Computed values

When the reaction dmpd* + O* → CH3C(CH)CHC(CH2)CH3* + OH* on Ru(0001) (dmpd: 2,4-dimethylpentadienyl) is calculated with RPBE//rev-vdW-DF2, the activation energy Ea (reference: reactants adsorbed separately) is 1.50 eV.
When the reaction Al(CH3)2* + WOCl4* → Al(CH3)2Cl* + WOCl3* on W(110) is calculated with optB88-vdW//rev-vdW-DF2 (remark: the same calculation in rev-vdW-DF2 missed its lab check; the saddle is only one stage's, and another may be higher; the barrier may be too low, as DFT didn't follow the whole path; DFT didn't follow the whole path; the top lies below the separated reactants or products), the activation energy Ea (reference: reactants adsorbed separately) is -0.14 eV.